First-principles data

## Al(acac)(CH$_{3}$)/Ru(0001), acac: acetylacetonate
RPBE//rev-vdW-DF2 results
remark: the same calculation in rev-vdW-DF2 missed its lab check
E$_{form}$ using solid Al and CH$_{4}$, H$_{2}$O and H$_{2}$ gases as references: 4.88 eV

## N-for-O substitution in amorphous Ga-Zn oxide with 5 Ga to every 1 Zn, for E$_{F}$ at the conduction band minimum and ½N$_{2}$ and ½O$_{2}$ reservoirs, at the oxygen site formerly bound to gallium at 1.84 and 1.86 Å and zinc at 2.03 Å
HSE06 (relaxed in HSE06) results
remark: a learned potential made the glass; not checked against measurements, and a related check on crystals missed; one site in one model
E$_{f}$ (q = +1): 6.36 eV
E$_{f}$ (q = 0): 4.57 eV
E$_{f}$ (q = -1): 2.89 eV